Within DFT-r2SCAN, FrBrCl (C2/m) (at 4 GPa) is found to have a calculated energy band gap of 2.57 eV.
BaAg$_{2}$S$_{2}$ (barium silver sulfide) (I4/mmm) was studied in PBE0, where its calculated energy band gap equals 2.64 eV.